MgCl2 bulk phase (space group R-3m), etch reaction MgCl2(s) + N2H4(g) → MgCl2(N2H4)(g) / r2SCAN+rVV10 / net reaction energy per atom removed: 1.31 eV
bulk ZrF4 (space group C2/c), etch reaction ZrF4(s) + CH3CN(g) → ZrF4(CH3CN)(g) / HSE06-D3(BJ)//r2SCAN+rVV10 (remark: only r2SCAN+rVV10 has a lab check's verdict) / net reaction energy per atom removed: 1.53 eV
fluorinated α-Al2O3(0001), θ(F) = 15.3 nm⁻², reaction Al* + 3 F* + 3 HCl(g) → Al vacancy + AlCl3(g) + 3 HF(g) at a top Al atom (originally bonded to 3 O and 3 F), periodic surface cell, 1.37 nm² in area / RPBE//r2SCAN+rVV10 (remark: r2SCAN+rVV10 missed its lab check on which materials etch) / net reaction energy per atom removed: 3.07 eV
HfF4 (100), reaction Hf* + 4 F* + 3 HCl(g) → Hf vacancy + HfFCl3(g) + 3 HF(g) at a top Hf atom (originally bonded to 6 F), periodic surface cell, 1.52 nm² in area / RPBE//r2SCAN+rVV10 (remark: r2SCAN+rVV10 missed its lab check on which materials etch) / net reaction energy per atom removed: 1.47 eV
NiCl2(10-14), reaction Ni* + 2 Cl* + THF(g) → Ni vacancy + NiCl2(THF)(g) at a top Ni atom (originally bonded to 5 Cl), 1.44 nm² cell / r2SCAN+rVV10 (remark: not checked against measurements) / net reaction energy per atom removed: 2.36 eV
α-AlF3(01-12) (CN = 5 site), reaction Al* + 3 F* + SiI4(g) → Al vacancy + AlF2I(g) + SiFI3(g) at a top Al atom (originally bonded to 5 F), periodic surface cell, 1.92 nm² in area / HSE06-D3(BJ)//r2SCAN+rVV10 (remark: r2SCAN+rVV10 missed its lab check on which materials etch) / net reaction energy per atom removed: 5.07 eV
Cu(111) with one atom added on the surface, reaction Cu* + H(Me2amd)(g) → Cu(Me2amd)(g) + 0.5 H2(g) (Me2amd = N,N'-dimethylacetamidinate) at the added Cu atom (originally bonded to 3 Cu), periodic surface cell, 1.37 nm² in area / r2SCAN+rVV10 (remark: not checked against measurements) / net reaction energy per atom removed: 2.41 eV
ScF3(100) at its fivefold site, reaction Sc* + 3 F* + 2 CH3OH(g) → Sc vacancy + ScF(OCH3)2(g) + 2 HF(g) at a top Sc atom (originally bonded to 5 F), 1.62 nm² cell / ωB97M-V//r2SCAN+rVV10 (remark: r2SCAN+rVV10 missed its lab check on which materials etch; the vacancy's form may be peculiar to r2SCAN+rVV10) / net reaction energy per atom removed: 6.47 eV
bulk LaCl3 (space group P63/m), etch reaction LaCl3(s) + 2 iPrOH(g) → LaCl(OiPr)2(g) + 2 HCl(g) / r2SCAN+rVV10 / net reaction energy per atom removed: 4.51 eV
fluorinated m-HfO2(-111) with 18.3 F/nm², reaction Hf* + 4 F* + 3 HCOOH(g) → Hf vacancy + HfF(HCOO)3(g) + 3 HF(g) at a top Hf atom (originally bonded to already come out onto the surface, 6.3 Å from its site, and has 6 F), rebuilt surface geometry, in-plane cell area 1.31 nm² / r2SCAN+rVV10 (remark: this method missed its lab check on which materials etch; the surface has many rebuilt forms, and lower ones may exist; the surface is metastable, as it has a lower form) / net reaction energy per atom removed: 3.23 eV
bare amorphous HfO2 surface, reaction Hf* + 4 HCOOH(g) → Hf vacancy holding 4 H + Hf(HCOO)4(g) at a top Hf atom (originally bonded to 5 O), periodic surface cell, 1.19 nm² in area / ωB97M-V//r2SCAN+rVV10 (remark: r2SCAN+rVV10 missed its lab check on which materials etch; one patch of a glass that a learned potential made) / net reaction energy per atom removed: -3.23 eV
δ-ZnCl2(100), reaction Zn* + 2 Cl* + 2 HCOOH(g) → Zn vacancy + Zn(HCOO)2(g) + 2 HCl(g) at a top Zn atom (originally bonded to 4 Cl), 1.82 nm² cell / HSE06-D3(BJ)//r2SCAN+rVV10 (remark: r2SCAN+rVV10 missed its lab check on which materials etch) / net reaction energy per atom removed: 3.56 eV
SnF4(001), reaction Sn* + 4 F* + 4 Sn(acac)2(g) → Sn vacancy + Sn(acac)4(g) + 4 SnF(acac)(g) at a top Sn atom (originally bonded to 6 F), 1.65 nm² cell / r2SCAN+rVV10 (remark: this method missed its lab check on which materials etch) / net reaction energy per atom removed: 3.88 eV
CuCl2 bulk phase (space group C2/m), etch reaction CuCl2(s) + 2 HI(g) → CuI2(g) + 2 HCl(g) / HSE06-D3(BJ)//r2SCAN+rVV10 (remark: only r2SCAN+rVV10 has a lab check's verdict) / net reaction energy per atom removed: 1.26 eV
HfF4(100) with a single HfF4 unit added, reaction Hf* + 4 F* + HCOOH(g) → HfF3(HCOO)(g) + HF(g) at the added Hf atom (originally bonded to 6 F), periodic surface cell, 1.52 nm² in area / r2SCAN+rVV10 (remark: this method missed its lab check on which materials etch) / net reaction energy per atom removed: 2.30 eV
ZnF2 (110), reaction Zn* + 2 F* + 2 CH3OH(g) → Zn vacancy + Zn(OCH3)2(g) + 2 HF(g) at a top Zn atom (originally bonded to 5 F), periodic surface cell, 1.65 nm² in area / RPBE//r2SCAN+rVV10 (remark: r2SCAN+rVV10 missed its lab check on which materials etch) / net reaction energy per atom removed: 2.66 eV